Simulation summary

Within r2SCAN, Li2Hf6CON6 [Fm-3m] is found to have a formation energy from the elements of -1.75 eV per atom.
Within r²SCAN+U, Cu3PdO3 [C2/c, No. 15] is found to have a mass per unit volume of 6.54 g/cm³ and a ΔE vs. competing phases of 41 meV atom⁻¹.
Within r²SCAN+U, at 0 K, by one route, molybdenum trioxide [Ama2, No. 40] is found to have a spontaneous polarization of 60.9 μC/cm2.
Within strained cells' levels (r²SCAN, without spin-orbit coupling), RbGaP2 [P21] (temperature: 900, bands: hse06, carriers: holes, doping: 19) is found to have a valence-band deformation potential of 1.7 eV.
Within HSE06, on the structure from r²SCAN, YWMoO6 [P312] is found to have an optical permittivity ε_opt of 5.51.
Cu2AuTaTe4 [P-42m, No. 111] (temperature: 900, bands: hse06, carriers: electrons, doping: 19) was studied in strained cells' stresses (r²SCAN+rVV10), where its longitudinal modulus M passed to AMSET equals 67 GPa.
Within r²SCAN+rVV10, CsNbW2Se6 [P-62m, No. 189] is found to have a net spin moment of 0.00 Bohr magnetons per atom.
Within r2SCAN, Ba2Sn17 [Fd-3m, No. 227] is found to have a volume of 38.9 Å^3/atom.
Within r²SCANh, aluminum perrhenate [R3, No. 146] is found to have a calculated energy gap of 5.47 eV.
the MgHf3B8(112) surface [Pmmm, No. 47] was studied in r2SCAN, where its work function equals 4.13 eV.
Within r2SCAN, LaLu(BO3)2 [P21/m] is found to have a formation energy from the elements of -3.29 eV per atom.
Within r²SCAN, for the best-conducting or the mean polarisation, Ca6MgNiPt [Immm, No. 71] (remark: above a zero of ε1 at 5.47 eV that is too damped to count) is found to have an Epl of the lowest plasmon mode (best-conducting or average polarization) of 9.45 eV.
TiV2O7 [P1, No. 1] was studied in r²SCAN+U, where its total (electronic + ionic) dielectric constant equals 66.5.
Within HSE06, BaSnGeSbAs [R3m, No. 160] is found to have a calculated smallest direct gap of 0.44 eV, a mass per unit volume of 5.86 g/cm³ and a ΔE vs. competing phases of 100 meV atom⁻¹.
Within r2SCAN, Y4Sc7ZrO16 [Pm, No. 6] is found to have an incompressibility of 182 GPa.
Within r2SCAN, Be2B2O5 [Cmc21, No. 36] is found to have a formation energy from the elements of -2.70 eV per atom.
LiAuGa [P63/mmc] was studied in PBEsol, where its modulus of elasticity in shear equals 30 GPa and its Young's modulus equals 79 GPa.
Within r²SCAN+U, Zn2Ni11O13 [Immm] (remark: without scattering by spins) is found to have an orientation-averaged κph at room temperature with all elements monoisotopic (Boltzmann transport, r2SCAN with a Hubbard U correction) of 23.95 W/(m K).
Within r2SCAN, CaAs2O6 [P-31m, No. 162] is found to have an optical dielectric constant calculated with r2SCAN of 3.36.
NaMgScTeSe2 [R3m, No. 160] was studied in HSEsol, where its calculated smallest direct gap equals 2.25 eV, its mass per unit volume equals 4.11 g/cm³ and its ΔE vs. competing phases equals 36 meV atom⁻¹.
Within Meep, on r²SCAN with the gap of HSE06, MgHfN2 [I41/amd, No. 141] is found to have a wire-grid PER at 193 nm of 36.8 dB and a wire grid polarizer transmission (193 nm) of 24 %.
Within r²SCAN, with independent particles, Mg3SnN [Pm-3m, No. 221] is found to have an Im(ñ) of the film at 365 nm of 1.88 and a Re(ñ) of the film at 365 nm of 2.67.
BeAl2S4 [Fd-3m, No. 227] was studied in G₀W₀@r²SCAN, where its Nv*K* (holes, G_0W_0) equals 19.2, its G0W0 hole effective mass along the lightest direction equals 0.66 m_e, its G0W0 hole effective mass along the heaviest direction equals 0.66 m_e, its assured hole complexity factor (G0W0) equals 19.2 and its assured DOS mass md* for holes from G₀W₀ equals 4.71 m_e.
Ni2GaAs [Pmc21, No. 26] was studied in r2SCAN, where its calculated energy gap equals 0.00 eV.